PET-OMAD-S+D3(BJ) (machine-learned potential) run on AuCuIn₂Te₄ (space group I-42m, #121) finished: shear modulus (VRH average) = 13.62 GPa, VRH Young's modulus = 37.77 GPa, C11 = 65.75 GPa, C12 = 51.79 GPa, C13 = 48.90 GPa, C33 = 66.92 GPa
r²SCAN run on KAgC₂ (space group P4/mmm, #123) finished: V/N = 24 Å3/atom
HSE12 run on Zr₃N₂ (space group R-3c, #167) finished: calculated band gap E_g = 0.0 eV
LDA run on HfNbCSn (space group P6₃mc, #186) finished: D(E) averaged from about 0.2 eV below to about 0.2 eV above E_F = 0.509 states/eV per atom
HSE run on CuNiGe₃O₈ (space group Cm, #8) finished: mass density = 5.824 g/cm^3, mean distance to the closest neighbouring atom = 1.882 Å, lattice constant a = 9.745 Å, b = 5.657 Å, c = 4.917 Å, β angle of the conventional unit cell = 100.0 °
LDA run on Ag₂Al₂SO₃ (space group Pc, #7) finished: average electron effective mass = 0.27 m_0
MACE-MPA-0 (machine-learned potential) run on Ru₅Pt (space group P-6m2, #187) finished: shear modulus (VRH average) = 174.5 GPa, VRH Young's modulus = 443.7 GPa, C11 = 611.1 GPa, C12 = 204.9 GPa, C13 = 180.0 GPa, C33 = 558.6 GPa
PET-MAD-S 1.6+D3(BJ) (machine-learned potential) run on ScGaAlN₃ (space group I4mm, #107), biaxial ε_∥ = +3%, (110) plane finished: strain energy per atom = 21.22 meV/atom, average in-plane stress (σ_xx + σ_yy)/2 (tensile > 0) = 10.74 GPa